Calculated properties

We ran r2SCAN, of the electrons alone, at long wavelengths on CuAuI2 [Cccm] and found that its birefringence is 0.674 and its refractive index is 2.293.

We ran r2SCAN, of the electrons alone, at long wavelengths on monoclinic Lu2N6ReTa [Pc] and found that its birefringence is 0.216 and its refractive index is 3.694.

When cubic BiF6Li3 [Fm-3m] is calculated with HSE06, of the electrons alone, at long wavelengths, the birefringence is 0.000 and the refractive index is 1.760.

We ran r2SCAN, of the electrons alone, at long wavelengths on tetragonal CsI2K5O2 [P4/mmm] and found that its birefringence is 0.044 and its refractive index is 1.743.

When orthorhombic Ag2Cl5K3 [Imm2] is calculated with r2SCAN, of the electrons alone, at long wavelengths, the birefringence is 0.058 and the refractive index is 1.701.

When monoclinic F7K3 [C2/m] is calculated with r2SCAN, of the electrons alone, the birefringence is 0.631 and the refractive index is 1.607.

We ran HSE06, of the electrons alone, at long wavelengths on Pb2MgWO6 [R3] and found that its birefringence is 0.009 and its refractive index is 2.310.

We ran r2SCAN, of the electrons alone, at long wavelengths on rhombohedral K4Po2Te [R-3m] and found that its birefringence is 0.897 and its refractive index is 2.208.

We ran r2SCAN, of the electrons alone on rhombohedral F6SiSr [R-3m] and found that its birefringence is 0.023 and its refractive index is 1.461.

When PbGe2Br3Cl3 [P31m] is calculated with r2SCAN, of the electrons alone, at long wavelengths, the birefringence is 0.397 and the refractive index is 2.222.

We ran HSE06, of the electrons alone, at long wavelengths on Rb2GaCl7 [P21/m] and found that its birefringence is 0.246 and its refractive index is 1.565.

When Tl2SnAs2Se6 [P-3] is calculated with r2SCAN, of the electrons alone, at long wavelengths, the birefringence is 0.452 and the refractive index is 3.173.

When monoclinic HfS3 [P21/m] is calculated with r2SCAN, of the electrons alone, at long wavelengths, the birefringence is 0.510 and the refractive index is 2.608.

When chalcopyrite AlAs2In [I-42d] is calculated with r2SCAN, of the electrons alone, at long wavelengths, the birefringence is 0.037 and the refractive index is 3.130.

When monoclinic RbTe4 [P21/c] is calculated with r2SCAN, of the electrons alone, at long wavelengths, the birefringence is 0.800 and the refractive index is 3.682.

When triclinic CsS5SnTa [P1] is calculated with r2SCAN, of the electrons alone, at long wavelengths, the birefringence is 0.571 and the refractive index is 2.378.

When BiNbO4 [C2/c] is calculated with HSE06, of the electrons alone, at long wavelengths, the birefringence is 0.169 and the refractive index is 2.386.

We ran r2SCAN, of the electrons alone, at long wavelengths on orthorhombic MoO3·H2O [Cmc21] and found that its birefringence is 0.523 and its refractive index is 2.005.

We ran r2SCAN, of the electrons alone, at long wavelengths on Pb2SiSe4 [Pnma] and found that its birefringence is 0.214 and its refractive index is 3.046.

When KGeBr3 [R3c] is calculated with r2SCAN, of the electrons alone, at long wavelengths, the birefringence is 0.025 and the refractive index is 2.052.

We ran r2SCAN, of the electrons alone on monoclinic BiBr [C2/m] and found that its birefringence is 0.597 and its refractive index is 2.911.

When tetragonal Cd2CsF6Rb [P4/mmm] is calculated with r2SCAN, of the electrons alone, at long wavelengths, the birefringence is 0.002 and the refractive index is 1.556.

We ran r2SCAN, of the electrons alone, at long wavelengths on orthorhombic Br2Sn [Pnma] and found that its birefringence is 0.271 and its refractive index is 2.340.

When BiSeBr [Pnma] is calculated with r2SCAN, of the electrons alone, the birefringence is 0.563 and the refractive index is 2.779.

When rhombohedral AlF6LiNa2 [R3] is calculated with r2SCAN, of the electrons alone, at long wavelengths, the birefringence is 0.003 and the refractive index is 1.358.

We ran r2SCAN, of the electrons alone on GaI [Cmcm] and found that its birefringence is 0.110 and its refractive index is 3.062.

When monoclinic Cl4GeZn [P21/c] is calculated with r2SCAN, of the electrons alone, at long wavelengths, the birefringence is 0.119 and the refractive index is 1.848.

We ran r2SCAN, of the electrons alone, at long wavelengths on Ac2O2(C4O4) [C2/m] and found that its birefringence is 0.283 and its refractive index is 1.891.

We ran r2SCAN, of the electrons alone, at long wavelengths on MgP4 [P21/c] and found that its birefringence is 0.347 and its refractive index is 3.040.

When lithium azide (LiN3) [C2/m] is calculated with HSE06, of the electrons alone, at long wavelengths, the birefringence is 0.526 and the refractive index is 1.639.

We ran r2SCAN, of the electrons alone, at long wavelengths on 3R-AgO2Rh and found that its birefringence is 0.052 and its refractive index is 3.210.

We ran r2SCAN, of the electrons alone on monoclinic AlNbO4 [C2/m] and found that its birefringence is 0.120 and its refractive index is 1.975.